PBEsol+D3(BJ) run on InAlPAs [R3m, No. 160] finished: average volume per atom = 23.4 Å³ per atom
PET-OMAD-S (machine-learned potential) run on VNb₂N₃ [Cm, No. 8] finished: average volume per atom = 10.0 Å³ per atom